With rVV10, we obtain for a P atom occupying a Se lattice site (site 3 of 5) in TiSn₄S₅Se₅ (P3m1, no. 156) (1 out of 15) a substitution energy of 1.6 eV.